DFT results

Compound, Space group, Case, Method, Remark, Result, experimental value
hexagonal gallium(III) phosphide (GaP), #187, under 1.5 GPa, revTPSS, doubtful: it includes the strain energy of another functional's geometry, enthalpy with the P63/mmc phase taken as zero -38.87 meV atom⁻¹, -
orthorhombic germanium(II) sulfide, -, -, rev-vdW-DF2, -, bulk modulus 32 GPa, bulk modulus 40.7 GPa (alpha-SnS type)
tetragonal lithium scandium oxide (LiScO2), #92, -, MACE-MPA-0+D3(BJ) (machine-learned potential), -, wavenumber of the lowest-lying optical phonon at the Brillouin zone centre (negative if imaginary) 39.20 cm⁻¹, -
cubic MnKH3, #221, ferromagnetic configuration, LDA, -, largest on-site spin moment 3.439 Bohr magnetons, -